Calculated properties

Q: What does r²SCAN+rVV10 give for one zinc atom on free-standing monolayer 1H-MoSe₂ with one molybdenum vacancy (where it lands, in a periodic sheet of 80 atoms)?
A: The highest filled level relative to the vacuum (on the atom's side) is -5.40 eV and the lowest empty level relative to the vacuum (on the atom's side) is -5.06 eV.

Task: estimate the r²SCAN+rVV10 result for single Zn atom on free-standing ML h-BN with an B-rich 5-7 tilt grain boundary (B-B bonds, misorientation 21.8°) (where it lands from above, in a periodic sheet of 96 atoms) (remark: the cell has a second, opposite boundary).
Answer: highest filled level relative to the vacuum (on the atom's side) -5.44 eV and lowest empty level relative to the vacuum (on the atom's side) -2.36 eV

Task: estimate the r²SCAN+rVV10 result for one Na atom on free-standing monolayer 1H-MoS2 with Nb in place of one Mo (where it lands, in a periodic sheet of 81 atoms).
Answer: highest filled level relative to the vacuum (on the atom's side) -5.34 eV and lowest empty level relative to the vacuum (on the atom's side) -3.58 eV

Q: What does HSE06+rVV10 on r²SCAN+rVV10 geometries give for Ir/1H-MoS₂ free-standing monolayer with two adjacent top-face S monovacancies (one Ir atom) (where it lands from above, in a periodic sheet of 79 atoms)?
A: The highest filled level relative to the vacuum (on the atom's side) is -5.91 eV and the lowest empty level relative to the vacuum (on the atom's side) is -4.72 eV.

Q: What does r²SCAN+rVV10 give for single Al atom on suspended single-layer 1H-WSe₂ with one V_Se in the top face (where it lands from above, in a periodic sheet of 80 atoms)?
A: The highest filled level relative to the vacuum (on the atom's side) is -5.19 eV and the lowest empty level relative to the vacuum (on the atom's side) is -4.42 eV.

Task: estimate the HSE06+rVV10 on r²SCAN+rVV10 geometries result for single Ga atom on suspended single-layer 1H-MoSe₂ with one V_Se in the top face (where it lands from above, in a periodic sheet of 80 atoms).
Answer: highest filled level relative to the vacuum (on the atom's side) -5.77 eV and lowest empty level relative to the vacuum (on the atom's side) -4.39 eV

Q: What does r²SCAN+rVV10 give for single niobium adatom on suspended monolayer GaSe without defects (where it lands, in a periodic sheet of 64 atoms)?
A: The highest filled level relative to the vacuum (on the atom's side) is -3.98 eV and the lowest empty level relative to the vacuum (on the atom's side) is -3.35 eV.

Q: What does HSE06+rVV10 on r²SCAN+rVV10 geometries give for a single Y atom on free-standing 1H-MoS₂ monolayer with a double O_S substitution at one S column (where it lands, in a periodic sheet of 81 atoms)?
A: The highest filled level relative to the vacuum (on the atom's side) is -4.00 eV and the lowest empty level relative to the vacuum (on the atom's side) is -3.52 eV.

Q: What does r²SCAN+rVV10 give for Cu adatom on free-standing 1L 1H-MoS₂ with a MoS6 nanopore (one Mo and all six S bonded to it absent) (where it lands, in a periodic sheet of 74 atoms)?
A: The highest filled level relative to the vacuum (on the atom's side) is -5.85 eV and the lowest empty level relative to the vacuum (on the atom's side) is -5.54 eV.

Q: What does HSE06+rVV10 on r²SCAN+rVV10 geometries give for one Cu atom on free-standing monolayer 1H-MoSe2 with one Mo vacancy (where it lands, in a periodic sheet of 80 atoms) (remark: the spin state depends on the k-mesh)?
A: The highest filled level relative to the vacuum (on the atom's side) is -5.45 eV and the lowest empty level relative to the vacuum (on the atom's side) is -4.88 eV.

Q: What does HSE06+rVV10 on r²SCAN+rVV10 geometries give for single Pd atom on suspended single-layer InSe with one V_Se in the top face (where it lands from above, in a periodic sheet of 63 atoms)?
A: The highest filled level relative to the vacuum (on the atom's side) is -6.29 eV and the lowest empty level relative to the vacuum (on the atom's side) is -3.88 eV.

Task: estimate the r²SCAN+rVV10 result for one Ni atom on free-standing single-layer h-BN with a one-ring hole of six atoms, mono-H-terminated at its 6 rim atoms (where it lands, in a periodic sheet of 72 atoms).
Answer: highest filled level relative to the vacuum (on the atom's side) -4.46 eV and lowest empty level relative to the vacuum (on the atom's side) -2.00 eV

Q: What does r²SCAN+rVV10 give for one W atom on a free-standing octahedral (1T) HfSe₂ monolayer missing one Se atom from the upper face and a nearest Se atom from the lower face (where it lands, in a periodic sheet of 46 atoms)?
A: The highest filled level relative to the vacuum (on the atom's side) is -5.16 eV and the lowest empty level relative to the vacuum (on the atom's side) is -4.72 eV.

Task: estimate the HSE06+rVV10 on r²SCAN+rVV10 geometries result for one Zr atom on free-standing pristine monolayer 1T-HfS2 (where it lands, in a periodic sheet of 48 atoms).
Answer: highest filled level relative to the vacuum (on the atom's side) -4.89 eV and lowest empty level relative to the vacuum (on the atom's side) -4.32 eV

Q: What does HSE06+rVV10 on r²SCAN+rVV10 geometries give for one Ta atom on free-standing monolayer 1T-PtS2 with two S vacancies, one in each face and as close as they can be (where it lands, in a periodic sheet of 46 atoms)?
A: The highest filled level relative to the vacuum (on the atom's side) is -5.80 eV and the lowest empty level relative to the vacuum (on the atom's side) is -4.78 eV.

Q: What does HSE06+rVV10 on r²SCAN+rVV10 geometries give for lone sodium adatom on suspended monolayer 1H-MoSe₂ with one oxygen dopant replacing an Se atom of the upper face (where it lands from above, in a periodic sheet of 81 atoms) (remark: the spin state depends on the k-mesh)?
A: The highest filled level relative to the vacuum (on the atom's side) is -3.81 eV and the lowest empty level relative to the vacuum (on the atom's side) is -3.47 eV.

Q: What does HSE06+rVV10 on r²SCAN+rVV10 geometries give for one W atom on free-standing monolayer GaSe with one Se vacancy in the upper face (where it lands from above, in a periodic sheet of 63 atoms)?
A: The highest filled level relative to the vacuum (on the atom's side) is -5.80 eV and the lowest empty level relative to the vacuum (on the atom's side) is -4.29 eV.

Q: What does HSE06+rVV10 on r²SCAN+rVV10 geometries give for single Mo atom on suspended single-layer 1H-MoS₂ with one V_S in the top face (where it lands from above, in a periodic sheet of 80 atoms)?
A: The highest filled level relative to the vacuum (on the atom's side) is -5.99 eV and the lowest empty level relative to the vacuum (on the atom's side) is -4.42 eV.

Task: estimate the HSE06+rVV10 on r²SCAN+rVV10 geometries result for In on free-standing 1L h-BN with a V_B under +2% biaxial strain (tensile) (where it lands, in a periodic sheet of 71 atoms).
Answer: highest filled level relative to the vacuum (on the atom's side) -6.18 eV and lowest empty level relative to the vacuum (on the atom's side) -3.32 eV

Q: What does HSE06+rVV10 on r²SCAN+rVV10 geometries give for Al adatom on free-standing single-layer hexagonal BN with a four-atom vacancy (one N plus its three nearest neighbours) whose 6 rim atoms are singly H-terminated (where it lands, in a periodic sheet of 74 atoms)?
A: The highest filled level relative to the vacuum (on the atom's side) is -3.61 eV and the lowest empty level relative to the vacuum (on the atom's side) is -2.10 eV.

Task: estimate the HSE06+rVV10 on r²SCAN+rVV10 geometries result for Na adatom on free-standing single-layer hexagonal BN with a four-atom vacancy (one N plus its three nearest neighbours) whose 6 rim atoms are singly H-terminated (where it lands, in a periodic sheet of 74 atoms).
Answer: highest filled level relative to the vacuum (on the atom's side) -3.26 eV and lowest empty level relative to the vacuum (on the atom's side) -2.04 eV

Task: estimate the HSE06+rVV10 on r²SCAN+rVV10 geometries result for single Sn atom on freestanding pristine hexagonal bilayer SiO₂ (where it lands, in a periodic sheet of 84 atoms).
Answer: highest filled level relative to the vacuum (on the atom's side) -4.39 eV and lowest empty level relative to the vacuum (on the atom's side) -2.83 eV

Q: What does HSE06+rVV10 on r²SCAN+rVV10 geometries give for Li (single atom) / free-standing pristine 1L 1T-PtS₂ (where it lands, in a periodic sheet of 48 atoms) (remark: the spin state depends on the k-mesh)?
A: The highest filled level relative to the vacuum (on the atom's side) is -4.57 eV and the lowest empty level relative to the vacuum (on the atom's side) is -3.90 eV.

Task: estimate the HSE06+rVV10 on r²SCAN+rVV10 geometries result for one Au atom on free-standing monolayer h-BN with a four-atom hole (one N and its three neighbours) (where it lands, in a periodic sheet of 68 atoms).
Answer: highest filled level relative to the vacuum (on the atom's side) -6.60 eV and lowest empty level relative to the vacuum (on the atom's side) -4.89 eV

Q: What does HSE06+rVV10 on r²SCAN+rVV10 geometries give for Pt (single atom) / free-standing pristine 1L 1T-HfS₂ (where it lands, in a periodic sheet of 48 atoms)?
A: The highest filled level relative to the vacuum (on the atom's side) is -6.61 eV and the lowest empty level relative to the vacuum (on the atom's side) is -4.85 eV.

Task: estimate the r²SCAN+rVV10 result for single Co atom on freestanding 1H-phase MoSe₂ monolayer with two Se vacancies on opposite faces at nearest sites (where it lands, in a periodic sheet of 79 atoms).
Answer: highest filled level relative to the vacuum (on the atom's side) -4.80 eV and lowest empty level relative to the vacuum (on the atom's side) -4.23 eV

Task: estimate the r²SCAN+rVV10 result for one Rh atom on free-standing pristine hexagonal bilayer SiO2 (where it lands, in a periodic sheet of 84 atoms).
Answer: highest filled level relative to the vacuum (on the atom's side) -3.98 eV and lowest empty level relative to the vacuum (on the atom's side) -2.63 eV

Q: What does HSE06+rVV10 on r²SCAN+rVV10 geometries give for lone tantalum adatom on suspended monolayer 1H-WS₂ with one oxygen dopant replacing an S atom of the upper face (where it lands from above, in a periodic sheet of 81 atoms)?
A: The highest filled level relative to the vacuum (on the atom's side) is -4.54 eV and the lowest empty level relative to the vacuum (on the atom's side) is -3.78 eV.

Q: What does r²SCAN+rVV10 give for single Ir atom on suspended single-layer GaS with one V_S in the top face (where it lands from above, in a periodic sheet of 63 atoms)?
A: The highest filled level relative to the vacuum (on the atom's side) is -6.38 eV and the lowest empty level relative to the vacuum (on the atom's side) is -5.58 eV.

Q: What does r²SCAN+rVV10 give for one lithium atom on an unsupported, defect-free monolayer of 1H-MoSe₂ (where it lands, in a periodic sheet of 81 atoms) (remark: the spin state depends on the k-mesh)?
A: The highest filled level relative to the vacuum (on the atom's side) is -3.71 eV and the lowest empty level relative to the vacuum (on the atom's side) is -3.61 eV.

Task: estimate the HSE06+rVV10 on r²SCAN+rVV10 geometries result for lone iron adatom on suspended monolayer 1H-MoTe₂ with one oxygen dopant replacing an Te atom of the upper face (where it lands from above, in a periodic sheet of 63 atoms).
Answer: highest filled level relative to the vacuum (on the atom's side) -4.45 eV and lowest empty level relative to the vacuum (on the atom's side) -3.82 eV

Task: estimate the HSE06+rVV10 on r²SCAN+rVV10 geometries result for one tantalum atom on free-standing monolayer 1H-MoS₂ with one molybdenum vacancy (where it lands, in a periodic sheet of 80 atoms).
Answer: highest filled level relative to the vacuum (on the atom's side) -6.40 eV and lowest empty level relative to the vacuum (on the atom's side) -5.92 eV